Relaxed structures from a DFT study of these cases:
- a regular Si-Si bond with added F near the interface of SiO2 on Si0.75Ge0.25(001) strained to Si
- a regular Si-Si bond near the interface of SiO2 on Si0.75Ge0.25(001) strained to Si

They can include metastable forms and reference structures, such as a clean host or a free molecule. Learned potentials proposed many of the starting structures, and made any amorphous part.

A periodic cell (FGe20H6O69Si113, charge -1), relaxed in r2SCAN:
209
Lattice="10.8886 0 0 0 10.8886 0 0.5327 0.1803 30.2467" pbc="T T T"
O 8.33 2.707 0.249
O 2.82 8.196 0.152
Si 4.409 4.116 0.638
Si 1.662 7.1 0.599
Si 3.941 9.318 0.631
Si 1.288 1.28 0.714
Si 7.252 1.562 0.764
Si 9.443 3.779 0.838
Si 7.46 7.379 0.767
Si 9.149 9.106 0.753
Si 2.818 5.414 1.85
Si 5.585 8.204 1.947
Si 2.831 0.037 1.975
Si 8.325 5.522 1.974
Si 0.102 8.201 1.971
Si 5.686 2.768 2.055
Si 8.294 10.85 2.101
Si 0.049 2.607 2.179
Si 4.22 1.401 3.33
Si 1.506 4.069 3.323
Si 4.209 6.774 3.266
Si 7.003 4.147 3.404
Si 9.706 6.803 3.381
Si 6.857 9.55 3.416
Si 1.476 9.55 3.351
Si 9.618 1.277 3.526
Si 2.881 2.757 4.716
Si 2.876 8.169 4.665
Si 8.303 8.184 4.717
Si 8.315 2.753 4.79
Ge 0.146 5.409 4.768
Ge 5.538 5.444 4.753
Ge 0.13 10.819 4.848
Ge 5.514 10.91 4.798
Ge 1.541 6.83 6.142
Ge 1.527 1.392 6.16
Ge 6.937 1.406 6.191
Si 4.195 4.072 6.166
Si 9.668 4.056 6.19
Ge 6.951 6.836 6.155
Si 4.161 9.498 6.151
Si 9.617 9.472 6.199
Si 8.309 5.426 7.534
Si 11.009 8.15 7.547
Si 5.55 8.19 7.54
Si 2.852 10.871 7.546
Si 0.134 2.721 7.569
Si 5.551 2.753 7.565
Si 2.873 5.439 7.553
Si 8.301 10.878 7.559
Si 4.192 1.374 8.894
Si 9.648 1.363 8.929
Si 1.52 4.061 8.912
Si 6.954 4.081 8.915
Si 4.209 6.825 8.919
Si 9.656 6.785 8.899
Si 1.485 9.512 8.903
Si 6.924 9.529 8.911
Si 8.299 8.154 10.243
Si 2.889 2.732 10.297
Si 8.305 2.736 10.302
Ge 5.573 5.436 10.306
Ge 11.006 5.393 10.29
Si 2.859 8.195 10.288
Ge 5.536 10.902 10.292
Ge 11.008 10.861 10.316
Ge 1.546 1.362 11.718
Ge 6.899 1.416 11.726
Si 9.66 4.044 11.722
Si 4.228 4.064 11.72
Ge 1.524 6.782 11.684
Ge 6.972 6.825 11.721
Si 9.605 9.472 11.662
Si 4.178 9.554 11.704
Si 10.948 8.097 13.015
Si 5.557 8.227 13.04
Si 8.235 10.823 13.009
Si 11.053 2.72 13.084
Si 2.914 5.428 13.091
Si 8.316 5.397 13.103
Si 5.544 2.775 13.192
Si 2.898 10.902 13.166
Si 9.616 1.284 14.283
Si 1.457 9.408 14.318
Si 1.583 4.048 14.446
Si 4.272 6.864 14.415
Si 9.628 6.779 14.468
Si 6.882 9.544 14.459
Si 4.179 1.457 14.614
Si 6.968 4.127 14.555
Si 10.939 10.731 15.576
Si 2.815 8.139 15.745
Si 8.373 2.632 15.751
Ge 11.067 5.419 15.786
Si 8.275 8.189 15.781
Ge 5.737 5.712 15.905
Si 3.123 3.091 16.017
Ge 5.604 10.961 15.951
O 1.105 0.856 16.308
Si 10.112 3.61 16.968
Si 9.485 9.673 17.046
Si 1.789 6.522 17.126
Si 3.974 9.634 17.1
Si 7.385 1.104 17.246
Si 0.855 2.004 17.423
Si 4.361 4.624 17.407
O 2.358 2.609 17.46
Ge 6.936 7.196 17.497
O 2.889 5.448 17.587
O 8.442 10.801 17.608
H 3.035 10.547 17.809
O 5.31 3.278 17.854
H 9.726 3.976 18.344
O 10.043 8.907 18.385
O 1.112 7.144 18.473
Si 5.365 8.62 18.625
O 7.167 1.827 18.696
O 11.212 1.232 18.753
F 4.865 5.331 18.848
Si 6.436 3.249 19.019
O 7.569 4.43 19.063
O 9.579 6.379 19.196
Si 10.634 7.618 19.169
Si 7.987 5.986 19.327
O 6.004 9.894 19.478
O 4.689 7.697 19.797
Si 10.924 1.261 20.335
O 5.794 3.176 20.495
O 9.343 1.22 20.733
O 11.023 8.12 20.665
O 4.638 0.838 20.949
O 0.663 2.635 20.885
O 7.702 6.295 20.918
O 0.686 10.785 20.95
Si 5.654 10.472 20.953
O 3.239 3.023 21.188
Si 4.702 2.399 21.377
Si 4.557 7.766 21.398
O 1.589 5.024 21.615
Si 10.906 9.446 21.579
O 7.025 10.997 21.614
Si 8.598 0.287 21.833
Si 1.774 3.399 21.759
O 3.038 7.352 21.781
O 4.954 9.287 21.828
O 9.32 9.725 21.812
O 5.521 6.751 22.205
Si 7.001 6.134 22.365
Si 2.326 6.122 22.547
O 6.962 4.581 22.847
O 5.197 2.566 22.918
O 0.739 9.187 22.996
O 8.792 0.945 23.295
O 1.527 2.878 23.27
O 3.464 5.279 23.339
O 7.739 6.967 23.556
O 1.323 6.715 23.666
Si 6.184 3.509 23.783
H 1.981 3.297 24.008
Si 0.652 8.092 24.172
O 10.017 7.775 24.529
O 7.19 2.558 24.619
Si 8.086 1.213 24.711
O 5.32 4.342 24.878
Si 3.915 5.127 24.869
Si 8.572 7.226 24.915
O 7.174 10.812 25.139
O 2.735 4.225 25.537
O 1.376 8.664 25.484
O 4.054 6.574 25.564
O 8.713 5.824 25.739
O 9.287 1.461 25.769
O 7.915 8.36 25.882
O 5.408 8.854 25.957
Si 6.864 9.568 26.138
H 2.846 10.623 26.123
O 0.747 2.701 26.39
Si 4.528 7.672 26.655
Si 2.14 9.456 26.662
Si 2.025 3.583 26.837
Si 10.142 2.253 26.877
O 9.353 3.633 27.226
Si 8.963 5.212 27.217
O 3.225 8.399 27.289
O 3.113 2.639 27.568
O 5.287 4.172 27.65
O 6.92 10.196 27.641
O 1.619 4.798 27.813
O 5.391 6.856 27.771
O 1.072 9.968 27.77
O 10.177 6.053 27.919
O 5.367 1.462 27.97
O 10.342 1.208 28.108
O 7.598 5.387 28.057
Si 4.565 2.838 28.246
Si 6.015 5.466 28.332
Si 6.152 0.245 28.715
Si 0.572 5.55 28.784
Si 11.017 10.784 28.8
O 9.911 9.765 29.42
O 1.377 6.749 29.51
O 5.102 10.207 29.534
H 7.711 7.329 29.577
O 7.222 0.946 29.697
O 4.418 3.134 29.834
O 10.905 4.473 29.845
O 5.764 5.377 29.938
H 2.35 2.413 29.982
O 0.971 0.353 30.096

A periodic cell (FGe20H6O69Si113, net moment 1 μB), relaxed in r2SCAN:
209
Lattice="10.8886 0 0 0 10.8886 0 0.5327 0.1803 30.2467" pbc="T T T"
O 2.818 8.194 0.143
O 8.328 2.705 0.247
Si 4.408 4.121 0.638
Si 1.657 7.103 0.589
Si 3.942 9.317 0.614
Si 1.283 1.278 0.711
Si 9.144 9.103 0.745
Si 7.25 1.562 0.759
Si 9.44 3.779 0.832
Si 7.457 7.373 0.761
Si 2.813 5.415 1.842
Si 5.582 8.198 1.936
Si 2.83 0.031 1.964
Si 8.32 5.518 1.971
Si 0.098 8.199 1.964
Si 5.683 2.764 2.051
Si 8.291 10.846 2.094
Si 0.049 2.609 2.173
Si 4.218 1.394 3.32
Si 1.505 4.067 3.315
Si 4.206 6.769 3.258
Si 1.476 9.544 3.342
Si 7 4.14 3.4
Si 9.705 6.798 3.373
Si 6.854 9.543 3.404
Si 9.618 1.272 3.515
Si 2.877 2.748 4.703
Ge 5.53 5.433 4.745
Si 2.872 8.16 4.656
Si 8.298 8.175 4.706
Si 8.313 2.743 4.782
Ge 0.142 5.4 4.759
Ge 0.126 10.81 4.838
Ge 5.51 10.899 4.787
Ge 1.525 1.383 6.146
Ge 1.538 6.817 6.133
Ge 6.947 6.826 6.141
Si 4.159 9.487 6.14
Ge 6.934 1.391 6.178
Si 9.666 4.045 6.179
Si 4.188 4.058 6.158
Si 9.613 9.46 6.188
Si 2.864 5.421 7.545
Si 8.303 5.414 7.518
Si 11.002 8.134 7.534
Si 5.547 8.176 7.527
Si 2.847 10.859 7.529
Si 8.294 10.862 7.548
Si 5.545 2.734 7.552
Si 11.02 2.707 7.556
Si 9.646 1.347 8.911
Si 4.189 1.352 8.882
Si 1.51 4.043 8.909
Si 6.948 4.065 8.893
Si 4.206 6.807 8.902
Si 9.647 6.769 8.888
Si 1.48 9.498 8.882
Si 6.922 9.508 8.904
Si 8.295 8.133 10.24
Si 2.885 2.709 10.284
Si 8.299 2.72 10.275
Ge 5.574 5.42 10.287
Ge 10.987 5.375 10.284
Si 2.85 8.175 10.261
Ge 10.999 10.836 10.297
Ge 5.528 10.874 10.284
Ge 1.541 1.33 11.695
Ge 6.908 1.392 11.696
Si 4.227 4.049 11.694
Si 9.629 4.028 11.712
Ge 1.507 6.778 11.66
Ge 6.97 6.796 11.719
Si 4.172 9.509 11.689
Si 9.606 9.45 11.655
Si 11.024 2.683 13.039
Si 2.906 5.425 13.047
Si 10.941 8.076 13.02
Si 5.55 8.186 13.04
Si 8.234 10.802 12.992
Si 5.561 2.761 13.149
Si 8.301 5.378 13.13
Si 2.872 10.841 13.137
Si 9.617 1.257 14.273
Si 1.446 9.369 14.348
Si 1.531 4.063 14.358
Si 4.245 6.829 14.417
Si 6.888 9.51 14.434
Si 4.228 1.378 14.513
Si 9.63 6.761 14.489
Si 6.953 4.082 14.579
Si 10.94 10.725 15.587
Si 8.397 2.609 15.751
Si 3.052 2.97 15.776
Ge 11.078 5.388 15.802
Si 2.82 8.1 15.776
Si 8.265 8.177 15.794
Ge 5.685 5.666 15.929
Ge 5.616 10.927 15.912
O 1.114 0.864 16.297
Si 10.125 3.586 16.993
Si 3.969 9.654 17.078
Si 9.477 9.671 17.062
Si 7.375 1.084 17.208
Si 1.798 6.473 17.163
O 2.435 2.654 17.301
Si 0.922 2.026 17.41
Ge 6.906 7.218 17.525
O 8.436 10.804 17.635
Si 4.437 4.868 17.719
O 2.882 5.354 17.694
H 3.017 10.584 17.744
O 5.09 3.405 18.073
H 9.728 3.949 18.366
O 10.063 8.894 18.378
O 1.114 7.101 18.496
O 7.037 1.839 18.613
Si 5.332 8.695 18.648
O 0.481 1.277 18.779
O 7.515 4.43 19.01
Si 6.39 3.246 19.069
F 4.933 5.571 19.087
O 9.567 6.37 19.169
Si 10.632 7.604 19.181
Si 7.978 5.976 19.331
O 6.017 9.941 19.491
O 4.551 7.855 19.808
Si 10.999 1.274 20.351
O 5.866 3.149 20.579
O 9.402 1.236 20.697
O 11.013 8.117 20.668
O 0.711 2.646 20.929
O 7.729 6.245 20.924
O 0.725 10.775 20.95
O 4.642 0.848 20.991
Si 5.686 10.504 20.983
O 3.285 3.067 21.18
Si 4.721 2.402 21.437
Si 4.544 7.822 21.423
O 7.066 0.174 21.584
O 1.629 5.049 21.637
Si 10.922 9.448 21.587
Si 8.64 0.33 21.819
Si 1.825 3.426 21.79
O 3.04 7.403 21.847
O 9.341 9.757 21.805
O 5.029 9.311 21.877
O 5.525 6.748 22.117
Si 6.992 6.128 22.365
Si 2.348 6.145 22.593
O 6.938 4.584 22.863
O 5.183 2.567 22.98
O 0.75 9.176 23.001
O 8.82 0.994 23.278
O 1.608 2.888 23.293
O 3.5 5.303 23.362
O 7.704 6.979 23.553
O 1.329 6.711 23.705
Si 6.188 3.517 23.827
H 2.038 3.313 24.043
Si 0.641 8.09 24.19
O 9.995 7.77 24.49
O 7.21 2.566 24.636
Si 8.109 1.22 24.706
O 5.334 4.356 24.92
Si 3.928 5.141 24.902
Si 8.556 7.227 24.909
O 7.2 10.809 25.106
O 2.739 4.234 25.544
O 1.335 8.666 25.512
O 4.058 6.591 25.585
O 8.7 5.824 25.726
O 9.307 1.451 25.767
O 7.915 8.365 25.879
O 5.412 8.87 25.956
Si 6.871 9.581 26.125
H 2.823 10.63 26.095
O 0.746 2.711 26.392
Si 4.533 7.696 26.67
Si 2.13 9.471 26.665
Si 2.024 3.589 26.844
Si 10.144 2.258 26.88
O 9.341 3.633 27.213
Si 8.954 5.213 27.207
O 3.225 8.425 27.29
O 3.111 2.642 27.571
O 6.928 10.223 27.621
O 5.27 4.192 27.659
O 1.62 4.806 27.816
O 5.392 6.879 27.788
O 1.079 9.992 27.784
O 10.172 6.053 27.905
O 5.368 1.477 27.972
O 7.59 5.393 28.049
O 10.339 1.221 28.118
Si 4.561 2.849 28.25
Si 6.011 5.481 28.337
Si 6.153 0.254 28.706
Si 0.563 5.556 28.777
Si 11.007 10.792 28.807
O 9.902 9.763 29.413
O 1.365 6.758 29.505
O 5.107 10.203 29.518
H 7.713 7.32 29.571
O 7.221 0.944 29.696
O 4.412 3.138 29.839
O 10.896 4.481 29.84
O 5.768 5.383 29.945
H 2.344 2.399 29.967
O 0.944 0.352 30.119

A periodic cell (FGe20H6O69Si113, net moment 1 μB), relaxed in r2SCAN:
209
Lattice="10.8886 0 0 0 10.8886 0 0.5327 0.1803 30.2467" pbc="T T T"
O 2.821 8.199 0.148
O 8.332 2.714 0.242
Si 4.407 4.122 0.646
Si 1.664 7.106 0.602
Si 3.941 9.319 0.633
Si 1.291 1.281 0.717
Si 9.147 9.109 0.748
Si 7.254 1.574 0.767
Si 9.45 3.779 0.836
Si 7.459 7.382 0.761
Si 2.815 5.419 1.853
Si 5.584 8.204 1.942
Si 2.833 0.038 1.974
Si 8.328 5.525 1.965
Si 0.099 8.207 1.968
Si 5.687 2.775 2.059
Si 8.293 10.853 2.096
Si 0.048 2.607 2.178
Si 4.218 1.404 3.325
Si 1.502 4.069 3.317
Si 4.207 6.78 3.262
Si 1.475 9.555 3.347
Si 7.006 4.156 3.4
Si 9.703 6.808 3.374
Si 6.855 9.551 3.407
Si 9.613 1.281 3.522
Si 2.873 2.754 4.704
Ge 5.534 5.447 4.745
Si 2.871 8.17 4.654
Si 8.298 8.186 4.702
Si 8.31 2.757 4.781
Ge 0.135 5.405 4.757
Ge 0.124 10.822 4.84
Ge 5.506 10.905 4.787
Si 4.184 4.07 6.145
Ge 1.534 6.828 6.126
Ge 6.949 6.844 6.148
Si 4.152 9.495 6.143
Ge 1.518 1.396 6.158
Ge 6.927 1.408 6.173
Si 9.657 4.058 6.184
Si 9.607 9.474 6.184
Si 5.532 2.75 7.539
Si 2.861 5.427 7.529
Si 8.298 5.426 7.525
Si 10.994 8.145 7.52
Si 5.538 8.188 7.531
Si 2.839 10.86 7.532
Si 8.287 10.876 7.536
Si 11.004 2.724 7.562
Si 4.176 1.374 8.868
Si 9.618 1.367 8.908
Si 1.503 4.068 8.9
Si 6.93 4.075 8.885
Si 4.196 6.806 8.892
Si 9.644 6.796 8.882
Si 1.474 9.491 8.879
Si 6.918 9.53 8.893
Si 2.838 8.154 10.249
Si 8.287 8.156 10.218
Si 2.869 2.727 10.261
Si 8.263 2.736 10.269
Ge 5.556 5.421 10.29
Ge 10.993 5.409 10.278
Ge 10.971 10.836 10.27
Ge 5.518 10.904 10.264
Ge 1.51 1.351 11.648
Si 4.165 9.507 11.63
Si 9.581 9.465 11.648
Ge 6.866 1.425 11.718
Si 4.196 4.045 11.695
Si 9.599 4.068 11.668
Ge 1.517 6.783 11.708
Ge 6.965 6.825 11.694
Si 10.971 2.708 12.962
Si 10.92 8.114 13.018
Si 5.543 8.217 12.996
Si 2.839 10.814 13.035
Si 8.202 10.811 12.974
Si 2.901 5.385 13.092
Si 8.304 5.421 13.095
Si 5.485 2.767 13.182
Si 9.573 1.303 14.214
Si 1.421 9.435 14.325
Si 1.463 3.998 14.352
Si 4.255 6.876 14.383
Si 6.883 9.514 14.428
Si 4.146 1.262 14.471
Si 6.944 4.14 14.524
Si 9.63 6.802 14.487
Si 10.934 10.849 15.536
Si 8.359 2.657 15.678
Si 2.803 8.151 15.696
Si 2.561 2.442 15.759
Ge 11.068 5.395 15.794
Si 8.353 8.297 15.8
Ge 5.863 5.878 15.879
Ge 5.576 10.893 15.911
F 4.051 3.614 16.141
O 1.101 1.176 16.156
Si 9.988 3.682 17.012
Si 7.292 1.191 17.139
Si 1.785 6.568 17.089
Si 3.945 9.599 17.1
Si 9.491 9.857 17.104
Si 4.365 4.832 17.26
O 2.275 2.697 17.417
Si 0.737 2.129 17.518
Ge 7.024 7.308 17.54
O 2.968 5.542 17.628
O 8.387 10.958 17.659
H 2.996 10.534 17.774
O 6.802 2.086 18.421
H 9.535 4.061 18.357
O 1.111 7.221 18.42
O 10.053 9.036 18.415
O 5.007 4.058 18.504
Si 5.35 8.611 18.63
O 11.217 1.163 18.739
Si 6.356 3.443 19.173
O 7.545 4.547 19.207
O 9.608 6.481 19.212
Si 10.662 7.724 19.166
Si 8.027 6.102 19.423
O 5.907 9.919 19.471
O 4.789 7.553 19.768
Si 10.957 1.249 20.347
O 9.373 1.218 20.729
O 5.925 3.069 20.665
O 11.091 8.182 20.656
O 0.741 2.635 20.799
O 7.789 6.39 21.016
Si 5.653 10.436 20.989
O 0.745 10.81 20.986
O 4.645 0.802 21.097
O 3.312 3.026 21.224
Si 4.589 7.681 21.381
Si 4.745 2.364 21.512
O 1.615 4.998 21.602
Si 10.969 9.47 21.626
O 7.069 10.926 21.563
Si 1.819 3.381 21.748
O 3.059 7.295 21.725
Si 8.622 0.29 21.849
O 4.981 9.201 21.804
O 9.387 9.752 21.862
O 5.53 6.661 22.195
Si 7.036 6.139 22.439
Si 2.342 6.097 22.547
O 7.024 4.575 22.886
O 5.211 2.573 23.046
O 0.808 9.189 23.028
O 1.522 2.828 23.233
O 8.749 1.005 23.282
O 3.475 5.265 23.348
O 1.333 6.707 23.642
O 7.686 7.006 23.638
Si 6.227 3.541 23.864
H 1.953 3.221 24
Si 0.67 8.074 24.191
O 10.018 7.767 24.476
Si 8.1 1.228 24.742
O 7.222 2.59 24.705
O 5.364 4.426 24.908
Si 3.922 5.146 24.891
Si 8.589 7.247 24.962
O 7.195 10.817 25.138
O 2.76 4.209 25.536
O 1.369 8.602 25.526
O 4.021 6.605 25.562
O 9.331 1.443 25.762
O 8.735 5.837 25.757
O 7.979 8.399 25.93
O 5.453 8.838 25.94
H 2.808 10.613 26.06
Si 6.889 9.58 26.157
O 0.76 2.708 26.375
Si 4.546 7.685 26.655
Si 2.143 9.454 26.665
Si 2.034 3.587 26.842
Si 10.164 2.253 26.881
O 9.361 3.627 27.215
Si 8.97 5.206 27.234
O 3.263 8.441 27.294
O 3.107 2.638 27.582
O 6.922 10.216 27.648
O 5.275 4.173 27.654
O 1.62 4.814 27.796
O 5.403 6.851 27.755
O 1.085 9.978 27.772
O 10.176 6.051 27.938
O 5.361 1.466 27.973
O 10.363 1.216 28.114
O 7.596 5.369 28.057
Si 4.56 2.84 28.26
Si 6.014 5.461 28.335
Si 6.148 0.257 28.727
Si 0.581 5.55 28.79
Si 11.026 10.785 28.807
O 9.915 9.768 29.413
O 1.386 6.751 29.509
O 5.103 10.21 29.536
H 7.707 7.331 29.571
O 7.218 0.962 29.701
O 4.416 3.135 29.845
O 10.925 4.463 29.844
O 5.759 5.382 29.938
H 2.344 2.414 29.98
O 0.977 0.347 30.105

A periodic cell (FGe20H6O69Si113, charge -1), relaxed in r2SCAN:
209
Lattice="10.8886 0 0 0 10.8886 0 0.5327 0.1803 30.2467" pbc="T T T"
O 2.823 8.204 0.153
O 8.332 2.718 0.252
Si 4.398 4.117 0.645
Si 1.666 7.11 0.6
Si 3.944 9.327 0.628
Si 1.283 1.275 0.701
Si 9.151 9.103 0.746
Si 7.255 1.573 0.764
Si 7.459 7.382 0.761
Si 9.445 3.783 0.851
Si 2.815 5.421 1.851
Si 5.587 8.209 1.939
Si 2.832 0.045 1.967
Si 8.323 5.529 1.972
Si 0.103 8.207 1.969
Si 5.684 2.772 2.053
Si 8.299 10.854 2.089
Si 0.054 2.604 2.176
Si 4.219 1.407 3.323
Si 1.505 4.074 3.315
Si 4.209 6.783 3.257
Si 1.476 9.56 3.342
Si 7 4.155 3.397
Si 9.706 6.81 3.375
Si 6.859 9.558 3.401
Si 9.619 1.279 3.518
Si 2.882 2.766 4.705
Ge 5.538 5.454 4.742
Si 2.877 8.178 4.652
Si 8.303 8.195 4.703
Ge 5.516 0.028 4.783
Si 8.317 2.761 4.776
Ge 0.146 5.414 4.756
Ge 0.131 10.825 4.84
Ge 1.526 1.403 6.144
Ge 1.542 6.838 6.126
Ge 6.951 6.849 6.137
Si 4.162 9.508 6.134
Ge 6.936 1.415 6.172
Si 4.195 4.084 6.152
Si 9.668 4.065 6.174
Si 9.615 9.481 6.186
Si 5.553 2.764 7.543
Si 8.311 5.441 7.51
Si 2.876 5.451 7.537
Si 5.552 8.203 7.521
Si 11.008 8.157 7.526
Si 2.853 10.882 7.523
Si 8.299 10.891 7.541
Si 0.135 2.733 7.551
Si 4.19 1.388 8.867
Si 9.647 1.377 8.907
Si 1.52 4.074 8.891
Si 6.958 4.095 8.884
Si 4.214 6.838 8.899
Si 9.654 6.798 8.878
Si 1.485 9.521 8.873
Si 6.923 9.542 8.892
Si 8.3 8.17 10.223
Si 2.889 2.744 10.271
Si 8.308 2.759 10.274
Ge 11.006 5.409 10.265
Ge 5.586 5.45 10.277
Si 2.857 8.208 10.259
Ge 5.531 10.919 10.264
Ge 11.007 10.866 10.282
Si 9.61 9.488 11.637
Ge 1.54 1.369 11.68
Ge 6.9 1.439 11.684
Si 4.233 4.084 11.679
Si 9.66 4.066 11.698
Ge 1.519 6.802 11.656
Ge 6.98 6.835 11.7
Si 4.17 9.571 11.671
Si 11.041 2.718 13.043
Si 2.922 5.448 13.046
Si 10.948 8.112 12.996
Si 5.549 8.239 12.993
Si 8.236 10.852 12.961
Si 5.555 2.806 13.149
Si 8.343 5.43 13.097
Si 2.87 10.901 13.133
Si 9.603 1.304 14.261
Si 1.434 9.421 14.32
Si 1.576 4.06 14.375
Si 4.257 6.891 14.376
Si 6.899 9.546 14.381
Si 4.204 1.436 14.534
Si 6.976 4.154 14.52
Si 9.657 6.811 14.483
Si 10.902 10.746 15.572
Si 8.382 2.674 15.731
Si 2.809 8.16 15.738
Ge 11.127 5.418 15.776
Ge 5.781 5.788 15.84
Si 8.254 8.226 15.756
Si 3.052 2.992 15.919
Ge 5.615 10.938 15.856
O 1.081 0.886 16.275
Si 10.119 3.644 16.967
Si 4.257 4.594 17.076
Si 3.988 9.671 17.054
Si 9.432 9.72 17.059
Si 7.322 1.14 17.159
Si 1.825 6.538 17.158
Si 0.83 2.011 17.416
O 2.342 2.621 17.409
Ge 6.99 7.178 17.492
O 8.399 10.879 17.619
O 3.054 5.571 17.666
H 3.05 10.624 17.71
O 5.111 3.861 18.247
H 9.782 4.067 18.333
O 10.014 8.921 18.361
O 6.819 1.909 18.496
O 1.027 7.084 18.46
Si 5.345 8.62 18.581
O 0.34 1.227 18.748
Si 6.408 3.371 19.091
O 7.745 4.298 19.095
O 9.44 6.415 19.183
Si 10.536 7.59 19.158
O 6.021 9.873 19.444
Si 7.834 5.915 19.508
F 6.15 5.928 19.718
O 4.512 7.787 19.726
Si 10.952 1.25 20.337
O 5.893 3.137 20.597
O 10.987 8.116 20.632
O 9.365 1.228 20.72
O 4.653 0.826 20.932
O 0.724 2.609 20.879
Si 5.672 10.461 20.919
O 0.693 10.763 20.943
O 3.298 3.025 21.2
O 8.026 6.165 21.166
Si 4.577 7.76 21.346
Si 4.746 2.37 21.418
O 1.635 5.001 21.638
Si 10.898 9.424 21.566
O 7.043 11.008 21.562
Si 8.607 0.302 21.823
Si 1.825 3.377 21.767
O 3.078 7.331 21.799
O 4.987 9.276 21.795
O 9.324 9.739 21.823
O 5.605 6.777 22.111
Si 7.047 6.118 22.442
Si 2.372 6.105 22.565
O 5.203 2.498 22.974
O 6.9 4.582 22.968
O 0.734 9.142 22.98
O 8.776 0.975 23.283
O 1.575 2.838 23.271
O 3.524 5.275 23.353
O 1.364 6.692 23.684
O 7.643 6.981 23.697
Si 6.156 3.465 23.857
H 1.978 3.288 24.02
Si 0.653 8.058 24.166
O 10.02 7.717 24.515
Si 8.098 1.198 24.721
O 7.181 2.526 24.688
Si 3.91 5.107 24.899
O 5.258 4.237 24.968
Si 8.579 7.213 24.979
O 7.222 10.771 25.138
O 2.672 4.261 25.535
O 1.358 8.652 25.484
O 4.089 6.551 25.59
O 9.31 1.445 25.769
O 8.726 5.801 25.784
O 7.989 8.36 25.981
O 5.46 8.828 25.963
H 2.838 10.615 26.089
Si 6.907 9.552 26.164
O 0.742 2.698 26.41
Si 2.145 9.447 26.643
Si 4.557 7.666 26.662
Si 2.015 3.589 26.844
Si 10.142 2.238 26.891
O 9.348 3.608 27.265
Si 8.967 5.19 27.257
O 3.246 8.405 27.268
O 3.126 2.65 27.547
O 5.292 4.189 27.679
O 6.928 10.213 27.653
O 1.628 4.789 27.845
O 5.407 6.869 27.803
O 1.095 9.963 27.771
O 5.369 1.478 27.979
O 10.18 6.038 27.953
O 10.346 1.189 28.119
O 7.607 5.376 28.104
Si 4.564 2.852 28.249
Si 6.024 5.476 28.361
Si 6.153 0.259 28.718
Si 0.582 5.548 28.805
Si 11.027 10.763 28.797
O 9.921 9.74 29.41
O 1.384 6.76 29.514
O 5.102 10.22 29.534
H 7.712 7.338 29.571
O 7.222 0.957 29.702
O 4.398 3.142 29.839
O 10.93 4.479 29.88
H 2.329 2.397 29.95
O 5.763 5.386 29.967
O 0.966 0.33 30.107
